Computed values

Crystal & Space group & System & Method & CBM effective mass [mₑ] \\
\hline
triclinic C$_{18}$H$_{18}$Cl$_2$N$_2$O$_2$ & P$\bar{1}$ & -3% equibiaxial strain in (010) & r²SCAN+D3(BJ) & 3.57 \\